Calculated properties

Compound & Space group & System & Theory & ¹³C isotropic hyperfine parameter a$_{iso}$ [MHz] & Anisotropic ¹³C HFC A$_{aniso}$ (A∥ = A$_{iso}$ + 2A_aniso) [MHz] & Voronoi atomic spin population ρ [electrons] & s-orbital spin population in the atom's PAW sphere [electrons] & p-projected spin magnetization within the atom's PAW sphere [electrons] \\
\hline
4H-SiC & P6$_{3}$mc, no. 186 & complex of a magnesium substitutional on silicon and a gallium substitutional on silicon, 4H polytype, charge 0, spin 3/2, on the hexagonal site of Si and the quasi-cubic site of Si, about Cs symmetry, nucleus: C with 3 Si at 1.86 Å and 1 Mg at 2.17 Å, 3.34 Å from the atom with the most spin & HSE06 & 15.4 & 12.6 & 0.408 & 0.014 & 0.221 \\